DFT results

When InNi₂Sc (Fm3̄m) is calculated with the RPA on formation and cohesion (on r2SCAN's orbitals) (remark: from fcc In), the formation energy by the RPA is -0.46 eV per atom.